Simulation summary

monoclinic HfO2 in P21/c, Sr on Hf's site next to a vacancy of O
functional: r2SCAN
remark: the host may rearrange around Sr_Hf–v_O(+2); a lower state of Sr_Hf–v_O(+2) may be missing
metastable double donor level (2+/+) above Ev: 0.03 eV

HfZrO4 in Pc, Ga on Hf's site next to W on Hf's site, an ordered alloy
functional: HSE06
remark: some electrons of Ga_Hf–W_Hf(-4) may be the host's own; a level of Ga_Hf–W_Hf may be missing
metastable transition level (3-/4-) above Ev: 5.08 eV
metastable transition level (3-/4-) below Ec: 0.50 eV
metastable transition level (4-/5-) above Ev: 5.56 eV
metastable transition level (4-/5-) below Ec: 0.02 eV